We ran r2SCAN+rVV10 on triclinic C₂H₆MnO₆P₂ (space group P1̄, No. 2) and found that its ΘCW is -3.0 K.
When RbLiHgTe2 (space group I-4m2) is calculated with r2SCAN+rVV10 shifted to the HSE06 gap, the long-wavelength refractive index is 2.65, the electronic part of the relative permittivity (εel) is 7.02, the refractive index at 589 nm is 3.07, the long-wavelength Δn is 0.073, the birefringence at 589 nm is 0.092 and the direct-transition absorption onset at α = 1 × 10⁴ cm⁻¹ is 1.48 eV.